Computed values

[r2SCAN+U] Pr2CoTiO6 [P21/c]: mean Bader charge on praseodymium atoms = 2.22 e, mean Bader charge on cobalt atoms = 1.39 e, mean Bader charge on titanium atoms = 2.35 e, mean Bader charge on oxygen atoms = -1.36 e
[r²SCAN] tetragonal Ca2Pt4CuSb3 [P-4m2, No. 115]: mean Bader charge on calcium atoms = 1.48 e, mean Bader charge on platinum atoms = -1.07 e, mean Bader charge on copper atoms = 0.17 e, mean Bader charge on antimony atoms = 0.38 e
[r²SCAN] Zr2Ta3Fe [R-3m]: mean Bader charge on zirconium atoms = 1.23 e, mean Bader charge on tantalum atoms = -0.40 e, mean Bader charge on iron atoms = -1.28 e
[r²SCAN] monoclinic Pt3AgZn6 [P2_1/m, No. 11]: mean Bader charge on platinum atoms = -0.85 e, mean Bader charge on silver atoms = -0.20 e, mean Bader charge on zinc atoms = 0.46 e